Q: What does the Wannier-Mott model (on r2SCAN's masses and permittivity) give for NbO$_2$Rb [P6$_3$/mmc]?
A: The exciton Bohr radius (Wannier-Mott model) is 9.3 Å and the excitonic binding energy E$_B$ from the Mott–Wannier model is 0.100 eV.

Q: What does PET-OMat, anharmonic (SCPH), static frequency at 300 K, on a structure that the potential relaxed and DFT didn't give for HfOSe [P4/nmm] (temperature: 300)?
A: The static-limit frequency of the softest q = 0 optical phonon at room temperature from SCPH with a machine-learned force field is 104 1/cm.

Q: What does r2SCAN+rVV10 give for Ga3P3Se2S10 [P1]?
A: The net spin moment is 0.0 μB/atom.

Q: What does r2SCAN meta-GGA give for InPd$_5$Se [P4/mmm]?
A: The r2SCAN electron-phonon resistivity at room temperature in the lowest-resistivity direction is 26.28 micro-ohm cm, the r2SCAN electrical resistivity anisotropy ratio (max/min) is 1.4, the phonon-limited electrical resistivity at 77 K from the Ziman formula is 6.03 micro-ohm cm, the temperature coefficient of the phonon-limited resistivity at room temperature in r2SCAN is 0.351 % per K, the Drude relaxation time at room temperature (r2SCAN) is 13.0 fs and the r2SCAN plasma frequency is 3.40 eV.

Q: What does r2SCAN meta-GGA give for AgAu$_2$ [I4/mmm]?
A: The ΔE$_f$ is -0.1 eV atom⁻¹.

Task: estimate the r2SCAN+rVV10 result for Ag3I5 [C2].
Answer: net spin moment 0.0 μB/atom

Q: What does r2SCAN+rVV10 give for CdIn$_4$SSb$_4$ [R3m]?
A: The localized surface plasmon resonance quality factor −ε$_1$/ε$_2$ at 1064 nm is 0.00, the reflectance at 1064 nm is 34 %, the daylight transmittance at a film thickness of 10 nm is 33 % and the variation of reflectance R with polarisation at 1064 nm is 0 points.

Q: What does r2SCAN meta-GGA give for CaGa$_2$S$_4$ [Cccm]?
A: The density is 3.29 g/cm³, the E$_{hull}$ (compound itself excluded from the hull) is 18 meV atom⁻¹ and the cohesive energy E$_c$ is 4.10 eV atom⁻¹.